Simulation summary

We ran PET-OMat-S (machine-learned potential) on the point defect V$_{\mathrm{Si}}^{0}$ (next to 3 Rh, 1 Si and 5 Y) in Y$_3$RhSi$_3$ in No. 2 (28-atom cell, from the pure elements) and found that its defect formation energy is 2.52 eV.
We ran PBEsol on the (100) UNi$_2$P$_2$ surface in No. 139 (5.6 Å film) (remark: doubtful) and found that its density of states within about 0.2 eV of the Fermi level is 1.396 states/eV per atom, its spin polarisation near the Fermi level is 19.90 % and its largest spin moment on one atom is 2.083 μB.